Simulation summary

HSE06 (relaxed in HSE06) gives interstitial H in amorphous InGaZnO4 of low density (4.75 g/cm³) (168-atom sample no. 8, Fermi level at the conduction band minimum, against ½H2) (remark: a learned potential made the glass; not checked against measurements; includes a lasting rearrangement of the glass) a minimum E_form over sites (q = -1, hydroxyl next to 2 trapped electrons) of -0.49 eV.